{"formula": "hydroxyl-covered monoclinic ZrO2(-111) with a bridging OH density of 4.5 × 10¹⁴ cm⁻²", "case": "O atom (in C5H9O2; bonded to C, and to Zr of the surface; accepting an H bond from O; one of 2 alike) of reacted tBuCOOH (split into C5H9O2 (on Zr) and H (on O)), adsorbate coverage of 0.75 per nm²", "xc": "r2SCAN on r2SCAN+rVV10 geometries", "remark": "other products may be lower", "Bader charge of O (ground state) [e]": -1.27, "Bader charge of O (with the core hole, counting its charge) [e]": -0.74, "adsorbate's gain of Bader electrons with the core hole (which overstates the charge transfer)": 0.19, "range of the initial-state O 1s shifts over the like atoms (highest less lowest) [eV]": 0.10}
{"formula": "α-Al2O3", "sg": "R-3c", "case": "P on O's site, net spin 0 μB at charge +3 and 1 μB at charge +2, in a metastable form at charge +2", "xc": "DFT-HSE06", "remark": "it has rearranged away from the named sites; one charge is never the lowest (negative U); such values missed their lab check", "relaxation energy (charge +3, from the geometry of charge +2) [eV]": 1.53, "Huang Rhys factor (charge +3, from the geometry of charge +2)": 34, "effective phonon energy (charge +3, along the +3/+2 configuration coordinate) [meV]": 38, "relaxation energy (charge +2, from the geometry of charge +3) [eV]": 1.96, "Huang Rhys factor (charge +2, from the geometry of charge +3)": 35, "effective phonon energy (charge +2, along the +3/+2 configuration coordinate) [meV]": 50}
{"formula": "reaction SiF* + H* → HF* + Si* on Si/Ti-terminated C54-TiSi2(131) (axes a < b < c)", "xc": "RPBE//rev-vdW-DF2", "remark": "only an estimate, as no saddle converged", "activation barrier from the separately adsorbed reactants [eV]": 0.81}
{"formula": "a shorted capacitor of wurtzite Al0.67Sc0.33N (0001) between N-ended TaN(111) electrodes", "case": "8 cation planes thick, ordered alloy with zigzag chains of the rarer cation, rock-salt TaN strained to fit the film, abrupt single-domain model", "xc": "PBEsol on r2SCAN+rVV10 geometries", "remark": "the same calculation in r2SCAN+rVV10 missed its lab check; the electrode is strained by up to 5.4%; an electrode reconstructed; includes any change in the interface's bonding", "change in the electron barrier on polarization switching (pointing away from the electrode minus toward it) [eV]": 0.07}
{"formula": "reaction W((CH3)3CN)2* + O* → W(CH3C(CH2)(CH3)N)((CH3)3CN)* + OH* on W(110)", "xc": "harmonic transition-state theory on rev-vdW-DF2", "remark": "this method missed its lab check on barriers", "log10 of the forward rate constant in s⁻¹ (200 °C, per site at unit coverages)": -2.7, "log10 of the forward rate constant in s⁻¹ (300 °C, per site at unit coverages)": -0.2, "log10 of the forward rate constant in s⁻¹ (400 °C, per site at unit coverages)": 1.5}
{"formula": "TiN(001)/m-ZrO2(010)/TiN(001) (+5.5 O/nm²)", "case": "Zr atom (bonded to 6 O at 2.00 to 2.46 Å and 1 Cl at 2.47 Å; bonded to the added Cl; 3.4 Å into the monoclinic ZrO2(010) from the electrode's outer plane) at Cl on O's site (2.1 Å into the monoclinic ZrO2(010) from the electrode's outer plane) in a stack", "xc": "r2SCAN ΔSCF", "remark": "atoms' shifts narrowly missed their lab check; one small model of the interface; without the defect, a final state screened by an electron from the metal, up to 1 eV under the poorly screened one; a final state screened by an electron from the metal, up to 1 eV under the poorly screened one", "core-level Zr 3d binding-energy shift (relative to the same atom without the defect) [eV]": -0.07}
{"formula": "InGaZnO4 (amorphous)", "case": "O atom (bonded to 1 In and 2 Zn; 2.91 Å from the defect) at an O vacancy (charge 0; the missing O was bonded to 1 In, 1 Ga and 1 Zn; nearest metals In at 1.6 Å, Ga at 1.7 Å, Zn at 2.2 Å, Zn at 3.0 Å and Ga at 3.6 Å)", "xc": "DFT-r2SCAN", "remark": "such values missed their lab check; a learned potential made the glass", "quadrupole coupling C_Q of ¹⁷O [MHz]": 5.42, "field-gradient asymmetry η": 0.82}
{"formula": "TaC/o-Hf0.5Zr0.5O2/TaC stack in short circuit ((001)-oriented Pca2_1 film, Ta-terminated (111) electrodes)", "case": "cation-ordered monodomain film of 8 cation layers, rocksalt TaC electrodes strained to the film lattice, sharp interfaces, P relative to cubic fluorite", "xc": "r2SCAN+rVV10", "remark": "not checked against measurements", "out-of-plane polarization in the film's middle as a share of the bulk's [%]": 111}
{"formula": "dissociative ionization of gaseous YCl3(C2H4) by electron impact to give YCl3 + C2H4⁺ + 2 e⁻", "xc": "r2SCAN-D4//ωB97X-D3(BJ)", "remark": "not checked against measurements", "thermochemical threshold energy at 0 K [eV]": 10.98}
{"formula": "4H-SiC", "sg": "P63mc", "case": "Al on Si's site next to a vacancy of C, 4H polytype, charge -2, spin 1/2, on the hexagonal site of Si and the quasi-cubic site of C, about Cs symmetry, nucleus: C with 4 Si at 1.85 to 1.91 Å, 3.73 Å from the atom with the most spin, mean of 2 alike", "xc": "r2SCAN on HSE06 geometries", "net spin on the atom (in its Voronoi cell) [electrons]": 0.009}
{"formula": "pseudomorphic Pt/Ir(111)", "xc": "r2SCAN+rVV10", "biaxial misfit strain (positive if stretched) (against its own fcc (111)) [%]": -2.3}
{"formula": "a-HfO2 with an OH site density of 6.7 sites/nm²", "case": "reaction [C4H9S]* + HfI4 → I* + [C4H9S]HfI3 at a full inhibitor layer of butanethiol (bound by BuSH + OH* → C4H9S* + H2O; 3.3 per nm²), A = 1.19 nm², P = 10 Pa", "xc": "transition-state theory on optB88-vdW//r2SCAN+rVV10", "remark": "not checked against measurements; from a constrained structure, not a true saddle; one patch of a glass that a learned potential made; with estimated vibrations", "Arrhenius activation energy of the reaction from the adsorbed state (250 °C) [eV]": 0.64, "log10 of the rate constant of the reaction from the adsorbed state in s⁻¹ (250 °C)": 7.0, "log10 of the reaction probability per collision (250 °C)": -0.3}
{"formula": "cleavage of the CoF(NH2)–F bond in gas-phase CoF2(NH2)", "xc": "r2SCAN-D4//ωB97X-D3(BJ)", "remark": "not checked against measurements; an electronic state is unsure", "bond dissociation energy at 0 K [eV]": 3.88}
{"formula": "amorphous In-Ga-Zn oxide (In:Ga:Zn = 1:1:2)", "case": "O atom (bonded to 2 In, 1 Ga and 1 Zn; 3.35 Å from the defect) at an O vacancy (charge 0; the missing O was bonded to 2 In and 2 Zn; nearest metals Zn at 1.7 Å, In at 1.7 Å, In at 2.3 Å, Zn at 3.0 Å and Ga at 3.5 Å)", "xc": "DFT-r2SCAN", "remark": "such values missed their lab check; a learned potential made the glass; the structure isn't a minimum in HSE06", "quadrupole coupling C_Q of ¹⁷O [MHz]": -1.72, "field-gradient asymmetry η": 0.48}
{"formula": "otherwise hydrogen-saturated 2×1 silicon (001) surface", "case": "band of the antisymmetric B-Cl stretch of Cl bonded to B (one mode per cell) at the reacting site after the step BCl3(g) → BCl2* + Cl* (at the two atoms of one dimer (bare Si and bare Si)), slab model with a cell area of 2.4 nm²", "xc": "r2SCAN+rVV10", "remark": "the product may have lower forms", "mean length of the stretching bonds [Å]": 1.747, "Cartesian force constant between the bond's two atoms (along the bond) [eV/Å²]": 17.4}
{"formula": "removal of AsH3 from gaseous WOF4(AsH3) to leave WOF4", "xc": "ωB97M-V//ωB97X-D3(BJ)", "remark": "not checked against measurements", "bond dissociation energy at 0 K [eV]": 0.35}
{"formula": "the reaction CHNH* → CH* + NH* on Co/Si-terminated CoSi(100)", "xc": "rev-vdW-DF2", "C-N distance in the transition state (breaking bond) [Å]": 2.11, "magnitude of the transition state's imaginary frequency (rigid slab) [cm-1]": 321, "net Bader charge on the adsorbate in the transition state [e]": -1.56, "zero-point correction to the forward barrier [eV]": -0.10}
{"formula": "interstitially O-doped (2 -3 5)/(-1 0 -1) asymmetric GB (104°) in the MnP-type phase of NiSi", "case": "stability rank 49 (of 156 sites, from the most stable down) by ML interatomic potential, 0.79 solute atoms per nm² of area", "xc": "DFT-r2SCAN", "remark": "may depend on the cell's size", "shortest O-Si distance [Å]": 1.71, "Bader charge of the O solute [e]": -1.65, "Voronoi volume of the O solute [Å³]": 11.4}
{"formula": "La-Ga compound LaGa2", "sg": "P6/mmm, hexagonal", "case": "relaxed using the r2SCAN functional", "xc": "HSE06 + Boltzmann transport with a constant mean free path", "remark": "the same calculation in r2SCAN missed its lab check; the lattice has imaginary phonons at 295 K in one or more functionals", "apparent carrier density from the size of the mean Hall coefficient at 295 K [×10²² cm⁻³]": 41.2, "Hall mobility at 295 K per nm of mean free path [cm²/(V s)]": 0.0858}
{"formula": "gaseous SnCl2(NEtMe)", "case": "name: dichloro(ethylmethylamido)tin", "xc": "ωB97M-V//ωB97X-D3(BJ)", "remark": "not checked against measurements", "vertical ionization energy [eV]": 8.83, "vertical electron affinity [eV]": 2.50, "adiabatic electron affinity [eV]": 3.09, "anion vertical detachment energy [eV]": 3.72}
{"formula": "quartz (silica)", "sg": "P3221, trigonal", "case": "substitutional bismuth on the silicon site, global-minimum configuration found for each charge state", "xc": "DFT-HSE06", "remark": "the supercell may bias an open shell's anisotropy; not checked against measurements", "change in formation energy at a hydrostatic volume change of -1.5% (charge 0) [meV]": 65, "change in formation energy at a hydrostatic volume change of +1.5% (charge 0) [meV]": -60, "change in formation energy at -2% biaxial strain in the (001) plane (charge 0) [meV]": 135, "change in formation energy at -1% strain under uniaxial stress along [100] in the most favourable orientation (charge 0) [meV]": -8, "change in formation energy at +1% strain under uniaxial stress along [100] in the most favourable orientation (charge 0) [meV]": -64}
{"formula": "N_O in a-In2O3", "case": "E_F − E_CBM = 0, vs. ½N2 and ½O2", "xc": "DFT-HSE06", "remark": "a learned potential made the glass; not checked against measurements, and a related check on crystals missed; a single hole may be bound too weakly", "standard deviation over sites of the formation energy (charge 0) [eV]": 0.28}
{"formula": "H_i near the Al2O3/Al0.25Ga0.75N(0001) interface", "case": "4.6 Å into the Al0.25Ga0.75N from interface 1, the Ga face, (0001), of Al0.25Ga0.75N against Al2O3, bonded to 1 N at charge +1, bonded to 1 Al + 2 Ga at charge -1", "xc": "HISS", "remark": "one site in one model; shallow levels aren't counted; its depth differs with its charge", "stable charge with the Fermi level at the VBM of Al0.25Ga0.75N [e]": 1, "stable charge with the Fermi level at the CBM of Al0.25Ga0.75N [e]": -1}
{"formula": "gas-phase dissociative ionization e⁻ + SnCl2(OiPr) → SnCl2⁺ + OiPr + 2 e⁻", "xc": "PBE0-D3(BJ)//ωB97X-D3(BJ)", "remark": "not checked against measurements", "thermochemical threshold energy at 0 K [eV]": 11.20}
{"formula": "Cl–Mn pair (neutral atoms, isolated)", "case": "lowest potential curve found, separated-atom asymptote set to zero", "xc": "scalar-relativistic PBE0", "remark": "not checked against measurements", "interaction energy (0.5 Å apart) [eV]": 849.5, "interaction energy (0.6 Å apart) [eV]": 496.4, "interaction energy (0.7 Å apart) [eV]": 291.8, "interaction energy (0.8 Å apart) [eV]": 168.2, "interaction energy (0.9 Å apart) [eV]": 101.4, "interaction energy (1 Å apart) [eV]": 65.07}
{"formula": "overlayer of CH on the Mo/N-terminated (001) surface of β-Mo2N", "case": "periodic surface cell of 1.08 square nanometres", "xc": "r2SCAN+rVV10//rev-vdW-DF2", "remark": "not checked against measurements", "mean formation energy per adsorbate (0.9 per nm², against CH4(g) and H2(g)) [eV]": 0.44, "mean formation energy per adsorbate (3.7 per nm², against CH4(g) and H2(g)) [eV]": 0.65, "mean formation energy per adsorbate (5.6 per nm², against CH4(g) and H2(g)) [eV]": 0.78}
{"formula": "Pt(CH2)(CH3)2Cp adsorbed on Si-terminated PtSi(011) (axes b < a < c)", "xc": "rev-vdW-DF2", "net Bader charge on the adsorbate [e]": -1.76, "work function change on adsorption (one adsorbate per 1.58 nm²) [eV]": -0.82, "highest harmonic wavenumber of the adsorbate [cm-1]": 3127}
{"formula": "BHCl* → BH* + Cl* on Rh(111)", "xc": "rev-vdW-DF2", "remark": "this method missed its lab check", "activation barrier from the adsorbed reactant [eV]": 0.10}
{"formula": "amorphous In-Ga-Zn oxide (In:Ga:Zn = 5:1:6)", "case": "Zn atom (bonded to 4 O; 3.07 Å from the defect) at an O vacancy holding one H (charge -1; as H on metal; the missing O was bonded to 2 In and 2 Zn; nearest metals Zn at 1.9 Å, In at 2.1 Å, In at 2.1 Å, Zn at 2.5 Å and In at 3.2 Å)", "xc": "HSE06 on r2SCAN geometries", "remark": "such values missed their lab check; a learned potential made the glass; it may ionize in a larger cell; metals trap two of the electrons, and in HSE06 such forms are almost never as stable as charge +1", "quadrupole coupling C_Q of ⁶⁷Zn [MHz]": 9.8}
{"formula": "NH3/Ru(10-10), clean surface", "case": "molecular adsorbate, areal density 1.09 nm⁻²", "xc": "RPBE", "shortest bond from adsorbate N to surface Ru [Å]": 2.24}
{"formula": "pristine Cu(111)", "case": "Si atom (bonded to 3 H and Cl, and to 2 Cu of the surface) of intact adsorbed SiH3Cl, adsorbate coverage of 1.14 per nm²", "xc": "RPBE ΔSCF on r2SCAN+rVV10 geometries", "remark": "its lab check passed, but had no case like this; at best metastable, as a reacted form is lower", "core-level Si 2p3/2 binding energy (from the Fermi level, calibrated to one measured line) [eV]": 100.78}
{"formula": "P42/nmc tetragonal HfO2, Be on 3.12% of cation sites, compensating O vacancies on 1.56% of O sites", "case": "Hf31BeO63 SQS supercell, one configuration, matched to the polar phase's (111) plane at +2% biaxial strain, own lowest-energy orientation", "xc": "r2SCAN+rVV10", "remark": "not checked against measurements; the tetragonal cell is distorted, and is tetragonal only on average", "mean optical permittivity": 4.64}